Computed values

- zirconium tungstate (ZrW2O8) in P-3m1: N12 mean electronic relative permittivity 3.531, long-wavelength refractive index (mean over directions) 1.879, birefringence (extraordinary less ordinary index) -0.124
- La2O7Pd2 in Fd-3m: PBEsol (remark: doubtful) mean electronic relative permittivity 9.577, long-wavelength refractive index (mean over directions) 3.095
- C2HfSi in P6_3mc: PBEsol (remark: doubtful) mean electronic relative permittivity 12.19, long-wavelength refractive index (mean over directions) 3.491
- C7H4Cl2Se in P2_1/m: r²SCAN+D3(BJ)-ATM (remark: doubtful) mean electronic relative permittivity 4.313, long-wavelength refractive index (mean over directions) 2.077
- Mg5Se4SnTe2 in P3m1: EV93 mean electronic relative permittivity 5.329, long-wavelength refractive index (mean over directions) 2.308
- MgSe4Zn3 in P3m1, keeping the MgZn3S4 lattice: PBEsol mean electronic relative permittivity 6.508, long-wavelength refractive index (mean over directions) 2.551
- Mg2Cd2SSe3 in P3m1: PBEsol (remark: doubtful) mean electronic relative permittivity 5.731, long-wavelength refractive index (mean over directions) 2.394
- GaAlAs2 in P-4m2, +3.6% shear strain between [100] and [001]: PBEsol (remark: doubtful) mean electronic relative permittivity 11.47, long-wavelength refractive index (mean over directions) 3.387
- P4Pt4Zr3 in I-42m: PBEsol (remark: doubtful) mean electronic relative permittivity 18.38, long-wavelength refractive index (mean over directions) 4.287
- Pb2S2Se3Zn3 in Imm2: r2SCAN (remark: doubtful) mean electronic relative permittivity 7.434, long-wavelength refractive index (mean over directions) 2.727
- Cs2I4O2U in C2/m: PBEsol (remark: doubtful) mean electronic relative permittivity 3.868, long-wavelength refractive index (mean over directions) 1.967
- LiNaTe2Zn in I-4m2: PBEsol (remark: doubtful) mean electronic relative permittivity 7.248, long-wavelength refractive index (mean over directions) 2.692
- BiGaPt2Zr2 in I-42d: PBEsol (remark: doubtful) mean electronic relative permittivity 19.44, long-wavelength refractive index (mean over directions) 4.409
- LuOSi in R-3m: PBEsol (remark: doubtful) mean electronic relative permittivity 11.00, long-wavelength refractive index (mean over directions) 3.317
- O8Si3Sn in C2, +3% isotropic strain within the (001) plane: PBEsol mean electronic relative permittivity 2.429, long-wavelength refractive index (mean over directions) 1.559
- CdCs2F6Zn in Fm-3m: HLE16 mean electronic relative permittivity 2.163, long-wavelength refractive index (mean over directions) 1.470, birefringence (extraordinary less ordinary index) 0.000